Calculated properties

amorphous InGaZnO4 (a-InGaZnO4), Ga atom (bonded to 4 O; 3.66 Å from the defect) at an O vacancy (charge 0; the missing O was bonded to 2 In and 1 Ga; nearest metals In at 1.4 Å, Ga at 1.7 Å, In at 2.2 Å, Ga at 3.7 Å and Ga at 3.7 Å) by HSE06 on r2SCAN geometries (remark: such values missed their lab check; a learned potential made the glass) → ⁷¹Ga QCC (C_Q) 10.7 MHz
amorphous InGaZnO_x (In/Ga/Zn molar ratio 4/2/3), Ga atom (bonded to 4 O at 1.84 to 1.96 Å), no defects, quench #5 by r2SCAN (remark: such values missed their lab check; a learned potential made the glass) → ⁷¹Ga QCC (C_Q) 14.4 MHz, ηQ 0.21
amorphous In-Ga-Zn oxide (In:Ga:Zn = 1:2:1), Ga atom (bonded to 4 O; 3.19 Å from the defect) at interstitial H (charge -1; as H on metal; nearest metals In at 1.8 Å, Ga at 2.2 Å, Ga at 2.7 Å, Zn at 3.1 Å and In at 3.1 Å) by HSE06 on r2SCAN geometries (remark: such values missed their lab check; a learned potential made the glass; usually not the lowest form at this charge) → ⁷¹Ga QCC (C_Q) -18.9 MHz
amorphous oxide of Ga and Zn in the atomic ratio 2:1, Ga atom (bonded to 4 O; to 5 O without the defect; 2.32 Å from the defect) at an O vacancy holding one H (charge +1; as H on metal; the missing O was bonded to 3 Ga; nearest metals Ga at 1.8 Å, Ga at 2.0 Å, Ga at 2.3 Å, Zn at 3.2 Å and Ga at 3.3 Å) by r2SCAN (remark: such values missed their lab check; a learned potential made the glass) → ⁷¹Ga QCC (C_Q) -12.9 MHz, ηQ 0.83
amorphous InGaZnO_x (In/Ga/Zn molar ratio 2/1/2), Ga atom (bonded to 4 O; to 5 O without the defect; 2.14 Å from the defect) at an O vacancy (charge +2; the missing O was bonded to 1 Ga and 3 Zn; nearest metals Ga at 2.1 Å, Zn at 2.2 Å, Zn at 2.3 Å, Zn at 2.7 Å and Zn at 3.2 Å) by LAK on r2SCAN geometries (remark: such values missed their lab check; a learned potential made the glass; includes a lasting rearrangement of the glass) → ⁷¹Ga QCC (C_Q) -17.7 MHz
amorphous InGaZnO_x (In/Ga/Zn molar ratio 2/1/1), Ga atom (bonded to 4 O at 1.81 to 1.92 Å) (the lower in coupling of 2 such), no defects, quench #5 by HSE06 on r2SCAN geometries (remark: such values missed their lab check; a learned potential made the glass) → ⁷¹Ga QCC (C_Q) -19.1 MHz
amorphous InGaZnO_x (In/Ga/Zn molar ratio 4/1/1), Ga atom (with a share of the trapped electrons; neighbours O at 1.94, 1.95, 1.97 and 2.19 Å; nearest metal In at 2.81 Å; 1.69 Å from the defect) at an O vacancy holding one H (charge -1; as H on metal; the missing O was bonded to 3 In and 1 Zn; nearest metals Ga at 1.7 Å, In at 1.7 Å, In at 2.5 Å, In at 2.9 Å and Zn at 3.2 Å) by HSE06 on r2SCAN geometries (remark: such values missed their lab check; a learned potential made the glass; metals trap two of the electrons, and in HSE06 such forms are almost never as stable as charge +1; the sign means little, as η is near 1) → ⁷¹Ga QCC (C_Q) 9.0 MHz, ηQ 0.83
amorphous InGaZnO_x (In/Ga/Zn molar ratio 1/4/1), Ga atom (bonded to 4 O; 2.43 Å from the defect) at interstitial H (charge -1; as a hydroxyl; nearest metals Ga at 2.4 Å, Zn at 2.6 Å, In at 2.8 Å, In at 2.9 Å and Ga at 3.2 Å) by LAK on r2SCAN geometries (remark: such values missed their lab check; a learned potential made the glass; metals trap two of the electrons, and in HSE06 such forms are almost never as stable as charge +1) → ⁷¹Ga QCC (C_Q) 11.2 MHz
amorphous oxide of In and Ga in the atomic ratio 3:1, Ga atom (with a share of the trapped electrons; neighbours O at 1.84, 1.87 and 1.89 Å; nearest metal In at 2.83 Å; 1.77 Å from the defect) at an O vacancy (charge 0; the missing O was bonded to 2 In and 2 Ga; nearest metals Ga at 1.8 Å, In at 1.9 Å, Ga at 2.2 Å, In at 2.7 Å and Ga at 3.3 Å) by HSE06 on r2SCAN geometries (remark: such values missed their lab check; a learned potential made the glass; it may ionize in a larger cell) → ⁷¹Ga QCC (C_Q) -10.6 MHz, ηQ 0.84
amorphous oxide of Ga and Zn in the atomic ratio 1:1, Ga atom (bonded to 3 O; to 4 O without the defect; 2.52 Å from the defect) at an O vacancy (charge +2; the missing O was bonded to 2 Ga and 2 Zn; nearest metals Ga at 2.5 Å, Zn at 2.6 Å, Zn at 3.0 Å, Ga at 3.1 Å and Zn at 3.1 Å) by HSE06 on r2SCAN geometries (remark: such values missed their lab check; a learned potential made the glass) → ⁷¹Ga QCC (C_Q) 63.9 MHz
amorphous Ga2O3 (a-Ga2O3), Ga atom (bonded to 4 O at 1.80 to 1.91 Å), no defects, quench #2 by r2SCAN with semicore states (remark: such values missed their lab check; a learned potential made the glass) → ⁷¹Ga QCC (C_Q) -28.7 MHz
amorphous InGaZnO_x (In/Ga/Zn molar ratio 2/2/1), Ga atom (bonded to 4 O at 1.81 to 1.90 Å), no defects, quench #5 by LAK on r2SCAN geometries (remark: such values missed their lab check; a learned potential made the glass; the sign means little, as η is near 1) → ⁷¹Ga QCC (C_Q) 22.0 MHz